Simulation summary

Formula, Symmetry, Functional, Result
Li2MgZrO4, I-4m2, r2SCAN, energy of formation -2.95 eV/atom
Li2InAlTe4, I-4, AFQMC on cohesion (against r2SCAN+rVV10), correction by AFQMC to the cohesive energy -0.05 eV per atom